OH/H-terminated Ge(100)-(2×1) (one of each per dimer, all OH on the same side of the dimer row), surface Ge atom (bonded to O and 2 Ge, and to F of the adsorbate; 1.7 Å below the adsorbate-free surface's top heavy atom) beside reacted XeF2 (split into Xe (with no bond to the surface) and 2 × F (on Ge)), coverage 0.78 × 10¹⁴ cm⁻² by PBEsol ΔSCF on r²SCAN+rVV10 geometries (remark: its lab check passed, but had no case like this; a 3p hole stands in for the 3d one; other products may be lower) → core-level Ge 3d5/2 binding energy (from the vacuum level of the adsorbate-free surface, calibrated to one measured line) 35.07 eV, core-level Ge 3d5/2 binding-energy shift (relative to the substrate's own line) 1.20 eV